{"formula": "AuMn3N", "sg": "Pm-3m, no. 221", "xc": "MACE-MPA-0 (machine-learned potential)", "remark": "not the ground state", "min. optical phonon freq. at Γ (imag. as negative) [cm⁻¹]": 127.4}
{"formula": "K2Sb2STe2Se", "sg": "P1, no. 1", "xc": "AM05", "average electron effective mass [mₑ]": 0.42}
{"formula": "Ga2Ge2O7", "sg": "C2/m", "xc": "r2SCAN meta-GGA", "E_form [eV atom⁻¹]": -1.86}
{"formula": "CaBa2O3", "sg": "Immm, no. 71", "case": "with the lattice vectors of Ba2SrO3", "xc": "DSH", "calculated E_gap [eV]": 4.86}
{"formula": "CuRb2F5", "sg": "P4/mmm, no. 123", "xc": "DFT (PBEsol)", "remark": "not the ground state; doubtful", "B_0 [GPa]": 25}
{"formula": "Au5Pt3", "sg": "R-3m, no. 166", "xc": "DFT-LDA", "remark": "doubtful", "N(E) within ~0.2 eV of E_F [states/eV per atom]": 0.487}
{"formula": "HgMgNi4Fe2N2", "sg": "I4/mmm, no. 139", "xc": "vdW-DF-C09", "N(E) within ~0.4 eV of E_F [states/eV per atom]": 0.874, "degree of spin polarisation around E_F [%]": -27.12, "highest spin magnetic moment among all atomic sites [μB]": 2.099}
{"formula": "In2TeS", "sg": "P1", "xc": "HSE06+D3(BJ)", "maximum zone-centre vibrational frequency of the computational cell [cm⁻¹]": 271.8}
{"formula": "Ga4CdSb4Se", "sg": "R3m, no. 160", "xc": "DFT (PBEsol)", "min. optical phonon freq. at Γ (imag. as negative) [cm⁻¹]": 28.79, "Tr(κ_L)/3 at 300 K [W/m·K]": 10.20, "phonon thermal conductivity perpendicular to the c-axis at 300 K [W/m·K]": 11.63, "directionally averaged lattice thermal conductivity at 300 K without isotope scattering [W/m·K]": 10.37}
{"formula": "CuMoFr2I6", "sg": "Fm-3m, no. 225", "xc": "r2SCAN+rVV10", "remark": "not the ground state", "magnetic moment [μB per atom]": 0.30}
{"formula": "SnIn", "sg": "P6_3/mmc, no. 194", "xc": "r2SCAN meta-GGA", "E_form [eV atom⁻¹]": 0.11}
{"formula": "HfMgSiO5", "sg": "Cc, no. 9", "case": "pressurized to 4 GPa", "xc": "DFT (PBEsol)", "ε(0)": 10.9}